{"formula": "a-In-Zn-O (cation ratio In:Zn = 1:2)", "case": "Zn atom (bonded to 5 O; 3.70 Å from the defect) at an O vacancy holding one H (charge +1; as H on metal; the missing O was bonded to 5 Zn; nearest metals Zn at 1.9 Å, Zn at 2.0 Å, Zn at 2.1 Å, Zn at 2.4 Å and Zn at 2.5 Å)", "xc": "HSE06 on r2SCAN geometries", "remark": "such values missed their lab check; a learned potential made the glass", "⁶⁷Zn NMR quadrupolar coupling parameter C_Q [MHz]": -33.4}
{"formula": "InGaZnO4 in a low-density amorphous state at 5.53 g/cm³", "case": "Zn atom (bonded to 4 O; 3.49 Å from the defect) at interstitial H (charge +1; as a hydroxyl; nearest metals Zn at 2.4 Å, Ga at 2.7 Å, Zn at 2.8 Å, Ga at 2.8 Å and Zn at 2.9 Å)", "xc": "LAK on r2SCAN geometries", "remark": "such values missed their lab check; a learned potential made the glass", "⁶⁷Zn NMR quadrupolar coupling parameter C_Q [MHz]": 18.1}
{"formula": "a-In-Zn-O (cation ratio In:Zn = 1:3)", "case": "Zn atom (bonded to 4 O at 2.00 to 2.06 Å), melt-quench model no. 7, without defects", "xc": "r2SCAN with semicore states", "remark": "such values missed their lab check; a learned potential made the glass", "⁶⁷Zn NMR quadrupolar coupling parameter C_Q [MHz]": 35.4}
{"formula": "a-In-Zn-O (cation ratio In:Zn = 1:1)", "case": "Zn atom (bonded to 4 O at 1.93 to 2.05 Å), melt-quench model no. 5, without defects", "xc": "r2SCAN with semicore states", "remark": "such values missed their lab check; a learned potential made the glass", "⁶⁷Zn NMR quadrupolar coupling parameter C_Q [MHz]": 16.9}
{"formula": "amorphous In-Ga-Zn oxide (In:Ga:Zn = 1:3:2)", "case": "Zn atom (bonded to 4 O; 3.41 Å from the defect) at interstitial H (charge +1; as a hydroxyl; nearest metals Ga at 2.5 Å, Ga at 2.5 Å, Ga at 3.3 Å, Zn at 3.4 Å and Ga at 3.5 Å)", "xc": "HSE06 on r2SCAN geometries", "remark": "such values missed their lab check; a learned potential made the glass", "⁶⁷Zn NMR quadrupolar coupling parameter C_Q [MHz]": 25.6}
{"formula": "a-Ga-Zn-O (cation ratio Ga:Zn = 2:1)", "case": "Zn atom (bonded to 4 O; 2.79 Å from the defect) at interstitial H (charge -1; as H on metal; nearest metals Zn at 1.6 Å, Zn at 1.7 Å, Zn at 2.8 Å, Ga at 3.0 Å and Zn at 3.1 Å)", "xc": "LAK on r2SCAN geometries", "remark": "such values missed their lab check; a learned potential made the glass; usually not the lowest form at this charge", "⁶⁷Zn NMR quadrupolar coupling parameter C_Q [MHz]": 19.7}
{"formula": "amorphous InGaZnO_x (In/Ga/Zn molar ratio 1/2/1)", "case": "Zn atom (bonded to 4 O; 2.82 Å from the defect) at an O vacancy holding two H (charge 0; as two H on metals; the missing O was bonded to 2 Ga and 1 Zn; nearest metals Zn at 1.7 Å, Ga at 1.9 Å, Ga at 2.1 Å, Ga at 3.1 Å and Zn at 3.3 Å)", "xc": "HSE06 on r2SCAN geometries", "remark": "such values missed their lab check; a learned potential made the glass", "⁶⁷Zn NMR quadrupolar coupling parameter C_Q [MHz]": 19.2}
{"formula": "amorphous In-Ga-Zn oxide (In:Ga:Zn = 2:1:3)", "case": "Zn atom (bonded to 4 O; 2.46 Å from the defect) at an O vacancy holding two H (charge +2; as one H on metal and a hydroxyl; the missing O was bonded to 3 In and 1 Zn; nearest metals In at 2.1 Å, In at 2.1 Å, Zn at 2.5 Å, In at 2.6 Å and Zn at 3.2 Å)", "xc": "HSE06 on r2SCAN geometries", "remark": "such values missed their lab check; a learned potential made the glass; the sign means little, as η is near 1", "⁶⁷Zn NMR quadrupolar coupling parameter C_Q [MHz]": 19.2}
{"formula": "amorphous In-Ga-Zn oxide (In:Ga:Zn = 5:1:6)", "case": "Zn atom (neighbours O at 1.94, 2.01 and 2.10 Å; H at 1.58 Å; nearest metal Zn at 2.73 Å; 1.58 Å from the defect) at interstitial H (charge -1; as H on metal; nearest metals Zn at 1.6 Å, In at 2.6 Å, Zn at 2.7 Å, Ga at 3.1 Å and Zn at 3.1 Å)", "xc": "HSE06 on r2SCAN geometries", "remark": "such values missed their lab check; a learned potential made the glass; usually not the lowest form at this charge; includes a lasting rearrangement of the glass", "⁶⁷Zn NMR quadrupolar coupling parameter C_Q [MHz]": -24.9, "EFG tensor asymmetry": 0.75}
{"formula": "a-Ga-Zn-O (cation ratio Ga:Zn = 1:5)", "case": "Zn atom (bonded to 4 O at 1.90 to 2.03 Å) (the lower in coupling of 2 such), melt-quench model no. 4, without defects", "xc": "r2SCAN with semicore states", "remark": "such values missed their lab check; a learned potential made the glass; the sign means little, as η is near 1", "⁶⁷Zn NMR quadrupolar coupling parameter C_Q [MHz]": -21.9}
{"formula": "a-Ga-Zn-O (cation ratio Ga:Zn = 1:2)", "case": "Zn atom (bonded to 4 O; 2.29 Å from the defect) at interstitial H (charge +1; as a hydroxyl; nearest metals Zn at 2.3 Å, Zn at 2.4 Å, Ga at 2.5 Å, Zn at 2.8 Å and Zn at 3.0 Å)", "xc": "HSE06 on r2SCAN geometries", "remark": "such values missed their lab check; a learned potential made the glass", "⁶⁷Zn NMR quadrupolar coupling parameter C_Q [MHz]": -19.0}
{"formula": "amorphous InGaZnO_x (In/Ga/Zn molar ratio 2/3/1)", "case": "Zn atom (bonded to 5 O; 3.39 Å from the defect) at an O vacancy (charge 0; the missing O was bonded to 3 In; nearest metals In at 1.8 Å, In at 2.0 Å, In at 2.5 Å, Zn at 3.4 Å and Ga at 3.5 Å)", "xc": "LAK on r2SCAN geometries", "remark": "such values missed their lab check; a learned potential made the glass; the sign means little, as η is near 1", "⁶⁷Zn NMR quadrupolar coupling parameter C_Q [MHz]": -12.4}
{"formula": "amorphous InGaZnO_x (In/Ga/Zn molar ratio 1/1/4)", "case": "Zn atom (bonded to 4 O; 2.35 Å from the defect) at interstitial H (charge -1; as a hydroxyl; nearest metals Zn at 2.3 Å, Zn at 2.5 Å, Zn at 2.5 Å, Zn at 2.6 Å and Ga at 2.9 Å)", "xc": "LAK on r2SCAN geometries", "remark": "such values missed their lab check; a learned potential made the glass; it may ionize in a larger cell; metals trap two of the electrons, and in HSE06 such forms are almost never as stable as charge +1; includes a lasting rearrangement of the glass", "⁶⁷Zn NMR quadrupolar coupling parameter C_Q [MHz]": -26.4}
{"formula": "amorphous InGaZnO_x (In/Ga/Zn molar ratio 2/1/2)", "case": "Zn atom (bonded to 4 O at 1.92 to 2.13 Å), melt-quench model no. 7, without defects", "xc": "r2SCAN with semicore states", "remark": "such values missed their lab check; a learned potential made the glass", "⁶⁷Zn NMR quadrupolar coupling parameter C_Q [MHz]": 27.3}
{"formula": "amorphous InGaZnO_x (In/Ga/Zn molar ratio 3/1/1)", "case": "Zn atom (bonded to 4 O at 1.92 to 1.97 Å), melt-quench model no. 5, without defects", "xc": "r2SCAN with semicore states", "remark": "such values missed their lab check; a learned potential made the glass; the sign means little, as η is near 1", "⁶⁷Zn NMR quadrupolar coupling parameter C_Q [MHz]": -8.0}
{"formula": "amorphous InGaZnO_x (In/Ga/Zn molar ratio 4/1/1)", "case": "Zn atom (bonded to 4 O at 1.94 to 2.11 Å), melt-quench model no. 6, without defects", "xc": "r2SCAN with semicore states", "remark": "such values missed their lab check; a learned potential made the glass; the sign means little, as η is near 1", "⁶⁷Zn NMR quadrupolar coupling parameter C_Q [MHz]": -17.6}
{"formula": "amorphous InGaZnO_x (In/Ga/Zn molar ratio 5/1/3)", "case": "Zn atom (bonded to 5 O; 2.49 Å from the defect) at interstitial H (charge +1; as a hydroxyl; nearest metals Zn at 2.4 Å, Zn at 2.5 Å, Zn at 2.5 Å, In at 2.6 Å and In at 2.7 Å)", "xc": "LAK on r2SCAN geometries", "remark": "such values missed their lab check; a learned potential made the glass; the structure isn't a minimum in HSE06; includes a lasting rearrangement of the glass; the sign means little, as η is near 1", "⁶⁷Zn NMR quadrupolar coupling parameter C_Q [MHz]": 13.7}
{"formula": "a-In-Zn-O (cation ratio In:Zn = 5:1)", "case": "Zn atom (bonded to 5 O; 2.87 Å from the defect) at an O vacancy with one H 3.7 Å away (charge -1; as H on metal; the missing O was bonded to 3 In; the metals nearest to the vacant site are In at 1.9 Å, In at 2.0 Å, In at 2.4 Å, In at 2.7 Å and Zn at 4.0 Å)", "xc": "HSE06 on r2SCAN geometries", "remark": "such values missed their lab check; a learned potential made the glass; the structure isn't a minimum in HSE06; it may ionize in a larger cell; metals trap two of the electrons, and in HSE06 such forms are almost never as stable as charge +1", "⁶⁷Zn NMR quadrupolar coupling parameter C_Q [MHz]": 34.2}
{"formula": "a-In-Zn-O (cation ratio In:Zn = 1:5)", "case": "Zn atom (bonded to 4 O and 1 H; to 4 O without the defect; 2.16 Å from the defect) at interstitial H (charge -1; as H on metal; nearest metals Zn at 1.6 Å, Zn at 1.8 Å, Zn at 2.2 Å, Zn at 3.3 Å and Zn at 3.3 Å)", "xc": "HSE06 on r2SCAN geometries", "remark": "such values missed their lab check; a learned potential made the glass; usually not the lowest form at this charge; includes a lasting rearrangement of the glass", "⁶⁷Zn NMR quadrupolar coupling parameter C_Q [MHz]": 23.7}
{"formula": "amorphous InGaZnO_x (In/Ga/Zn molar ratio 1/3/6)", "case": "Zn atom (bonded to 3 O; to 4 O without the defect; 2.99 Å from the defect) at an O vacancy holding two H (charge +2; as one H on metal and a hydroxyl; the missing O was bonded to 3 In and 1 Zn; nearest metals In at 2.2 Å, In at 2.4 Å, Zn at 2.5 Å, In at 3.1 Å and In at 3.2 Å)", "xc": "LAK on r2SCAN geometries", "remark": "such values missed their lab check; a learned potential made the glass", "⁶⁷Zn NMR quadrupolar coupling parameter C_Q [MHz]": 53.5}
{"formula": "amorphous Ga-Zn oxide (Ga:Zn = 1:1)", "case": "Zn atom (with a share of the trapped electrons; neighbours O at 1.90 and 2.01 Å; nearest metal Zn at 2.38 Å; 1.88 Å from the defect) at an O vacancy (charge 0; the missing O was bonded to 4 Zn; nearest metals Zn at 1.8 Å, Zn at 1.8 Å, Zn at 1.9 Å, Zn at 3.0 Å and Ga at 3.3 Å)", "xc": "LAK on r2SCAN geometries", "remark": "such values missed their lab check; a learned potential made the glass", "⁶⁷Zn NMR quadrupolar coupling parameter C_Q [MHz]": 41.8, "EFG tensor asymmetry": 0.66}
{"formula": "amorphous In-Zn oxide (In:Zn = 2:1)", "case": "Zn atom (bonded to 4 O; 3.90 Å from the defect) at an O vacancy holding two H (charge 0; as two H on metals; the missing O was bonded to 4 In; nearest metals In at 1.7 Å, In at 2.4 Å, In at 2.4 Å, In at 2.8 Å and Zn at 3.7 Å)", "xc": "HSE06 on r2SCAN geometries", "remark": "such values missed their lab check; a learned potential made the glass; includes a lasting rearrangement of the glass", "⁶⁷Zn NMR quadrupolar coupling parameter C_Q [MHz]": -15.0}
{"formula": "amorphous InGaZnO_x (In/Ga/Zn molar ratio 1/1/2)", "case": "Zn atom (neighbours O at 1.96, 2.00 and 2.01 Å; H at 1.60 Å; nearest metal Zn at 2.73 Å; 1.6 Å from the defect) at an O vacancy holding one H (charge -1; as H on metal; the missing O was bonded to 1 Ga and 2 Zn; nearest metals Zn at 1.6 Å, Ga at 1.7 Å, Zn at 2.1 Å, Zn at 3.2 Å and Ga at 3.3 Å)", "xc": "LAK on r2SCAN geometries", "remark": "such values missed their lab check; a learned potential made the glass; it may ionize in a larger cell; metals trap two of the electrons, and in HSE06 such forms are almost never as stable as charge +1", "⁶⁷Zn NMR quadrupolar coupling parameter C_Q [MHz]": -19.8, "EFG tensor asymmetry": 0.65}